First-principles data

Calculations on C₂H₄N₃S₂Cl [P1̄] with r2SCAN+D4 yield a volume per atom of 12.9 A^3/atom.
With PBE0, we obtain for Rb₂NaInF₆ [P3̄m1] a volume per atom of 19.9 A^3/atom.